First-principles data

We ran binary-encounter-Bethe (BEB) theory on Hartree-Fock orbitals with an ωB97M-V threshold on gaseous WF6(NMe3) (name: hexafluoro(trimethylamine)tungsten) (remark: not checked against measurements; Hartree-Fock's electronic state may differ from DFT's) and found that its σ$_{ion}$ (total, electron impact, 100 eV) is 17.9 Å², its σ$_{ion}$ (total, electron impact, 200 eV) is 16.0 Å², its σ$_{ion}$ (total, electron impact, 500 eV) is 10.3 Å² and its σ$_{ion}$ (total, electron impact, 1000 eV) is 6.51 Å².

When Si(CH$_3$)$_3$(ads) → Si(CH$_3$)$_2$(ads) + CH$_3$(ads) on W(110) is calculated with RPBE//rev-vdW-DF2 (remark: not checked against measurements), the Δ$_r$E for separately adsorbed species is -0.45 eV.

When one N atom replacing one O atom in amorphous In-Ga-Zn oxide (In:Ga:Zn atomic ratio 1:3:2) (charge -1, as a nitride ion, with N bonded to Ga at 1.84 Å, Ga at 1.85 Å, Zn at 1.97 Å, Ga at 2.10 Å) is calculated with DFT (r2SCAN) (remark: a learned potential made the glass), the highest local vibrational mode frequency of the defect (harmonic, frozen host) is 786 cm^-1 and the Bader effective charge of that N is -1.61 e.

When gaseous BF3⁻ (doublet, anion of: boron trifluoride) is calculated with ωB97X-D3(BJ) (remark: the ion is at best metastable), the ω_1 (harmonic, 6 modes in ascending order) is 408 cm^-1, the ω_2 (harmonic, 6 modes in ascending order) is 412 cm^-1, the ω_3 (harmonic, 6 modes in ascending order) is 566 cm^-1, the ω_4 (harmonic, 6 modes in ascending order) is 727 cm^-1, the ω_5 (harmonic, 6 modes in ascending order) is 1091 cm^-1 and the ω_6 (harmonic, 6 modes in ascending order) is 1092 cm^-1.

We ran r²SCAN on r²SCAN+rVV10 geometries on H_O at the 180° domain wall on (010) in polar orthorhombic HfO$_2$ (space group Pca2_1) (tetragonal order parameter of equal sign on both sides, polar layers in registry, charge q = +1, defect at (0.25, 0.75, 0.25) referred to the nonpolar parent cell, O site (CN 3), 53 Å² of wall per defect) (remark: not checked against measurements; uncorrected for its images' field, which can attract the wall) and found that its defect–wall interaction energy, with attraction counted as positive is 0.045 eV and its energy difference between the two domains (absolute value) is 0.006 eV.

When an O atom (bonded to 1 Ga and 3 Zn; 3.03 Å from the defect) at an O vacancy holding two H (charge +2; as one H on metal and a hydroxyl; the missing O was bonded to 1 In, 1 Ga and 2 Zn; nearest metals Ga at 1.8 Å, In at 2.1 Å, Zn at 2.4 Å, Zn at 2.5 Å and In at 3.5 Å) in a-InGaZnO$_4$ model prepared by cooling at 270 K/ps is calculated with LAK on r²SCAN geometries (remark: such values missed their lab check; a learned potential made the glass; the sign means little, as η is near 1), the ¹⁷O quadrupole coupling constant (C_Q) is 2.57 MHz.

We ran ωB97M-V/SMD//B3LYP-D4 on the third transition state in the aqueous cleavage of the Si-Si bond of Si(SiH3)2(OH)-SiH3 (a cluster model of silicon) by water (helped by NH3) (3 further explicit waters, etchant at 1 mol/L, associative path; at this point: H transfer) and found that its partial charge on the central Si from IAO population analysis is 1.03 e and its IAO charge on the leaving Si is -0.05 e.

When the gas-phase reaction HfCpCl3 + SiH(OSiH3)3 → HfHCl3 + Si(OSiH3)3(cyclo[CHCHCHCHCH]) (second reactant: a molecular model of a hydride; surface modeled: silica) is calculated with transition-state theory with Eckart tunneling on PW6B95-D3(BJ)//ωB97X-D3(BJ) (remark: not checked against measurements; another of the model's groups binds in the highest saddle, which may lie too low), the log10 k at 100 °C (high-pressure limit, k in cm³ molecule⁻¹ s⁻¹) is -36.4, the log10 k at 200 °C (high-pressure limit, k in cm³ molecule⁻¹ s⁻¹) is -31.5, the log10 k at 300 °C (high-pressure limit, k in cm³ molecule⁻¹ s⁻¹) is -28.9 and the log10 k at 400 °C (high-pressure limit, k in cm³ molecule⁻¹ s⁻¹) is -27.1.

We ran DFT (PBEsol) on polar o-Hf$_{0.5}$Zr$_{0.5}$O$_2$ with 3.12% of the cations replaced by Ba and 1.56% of the O sites left vacant as compensation (coherently strained (001) film, -3% biaxial, disorder represented by one Zr$_{16}$Hf$_{15}$BaO$_{63}$ quasirandom cell, single ferroelectric domain, 1-axis long, 3-axis parallel to the fluorite-referenced polarization) (remark: not checked against measurements; functionals disagree widely) and found that its piezoelectric tensor element e33 is -0.62 C/m².

We ran DFT (PBEsol) on the Σ65 (740)[001] symmetric tilt grain boundary in fcc Rh (remark: the same calculation in r2SCAN missed its lab check) and found that its E$_{GB}$ is 1.762 J m-2.

When gaseous AlMe(OH)2 (name: dihydroxo(methyl)aluminium) is calculated with PBE0-D3(BJ)//ωB97X-D3(BJ) (remark: not checked against measurements; the ion is at best metastable), the EA_ad is 0.01 eV and the anion vertical detachment energy is 0.78 eV.

When a C atom (in C8H19MoN2; bonded to N and 3 C; one of 2 alike) of the adsorbed product of the step O-Mo(NtBu)2(NMe2)* → O-MoH(NtBu)2* + MeN=CH2 (earlier: Mo(NtBu)2(NMe2)2 binds at O-H and loses NMe2 as HNMe2) on OH-terminated α-cristobalite SiO$_2$(101) bearing 4.9 single Si–OH groups per square nanometer (coverage 0.61 × 10¹⁴ cm⁻²) is calculated with HSE06 ΔSCF on r²SCAN+rVV10 geometries (remark: not checked against measurements; the product may have lower forms), the core-level C 1s binding-energy shift (relative to C bonded to N and 3 C in gaseous Mo(NtBu)2(NMe2)2) is 0.17 eV.

When gaseous Rh(PF3)2 (name: bis(trifluorophosphine)rhodium) is calculated with ωB97X-D3(BJ), the Hirshfeld atomic charge of Rh is 0.07 e, the Hirshfeld charge on each trifluorophosphine ligand is -0.04 e, the Rh Hirshfeld spin population is 0.73 and the Hirshfeld spin population on each trifluorophosphine ligand is 0.13.

When CrB-type nickel monoboride is calculated with PBEsol + Boltzmann transport (remark: the same calculation in r2SCAN missed its lab check), the a-axis phonon-limited resistivity at 673 K is 33.3 uOhm cm, the electron-phonon resistivity at 673 K along [010] is 26.4 uOhm cm, the c-axis phonon-limited resistivity at 673 K is 22.1 uOhm cm and the orientationally averaged phonon-limited resistivity at 673 K is 26.5 uOhm cm.

We ran scalar-relativistic ωB97M-V on an isolated pair of neutral Tc and Bi atoms (lowest electronic state found, relative to the separate atoms) (remark: not checked against measurements; lacks spin-orbit coupling, which matters here) and found that its interatomic potential energy U(r) at r = 1.2 Å is 133.8 eV, its interatomic potential energy U(r) at r = 1.3 Å is 89.24 eV, its interatomic potential energy U(r) at r = 1.4 Å is 59.47 eV, its interatomic potential energy U(r) at r = 1.5 Å is 39.57 eV, its interatomic potential energy U(r) at r = 1.6 Å is 25.80 eV and its interatomic potential energy U(r) at r = 1.8 Å is 9.772 eV.

We ran r²SCAN-D4/SMD//B3LYP-D4 with 12 explicit outer waters on the aqueous half-reaction [Fe(NH3)2(H2O)4]³⁺ + e⁻ ⇌ [Fe(NH3)2(H2O)4]²⁺ (remark: the method's mean absolute error on like measurements is 0.30 V) and found that its standard electrode potential vs SHE is 0.25 V.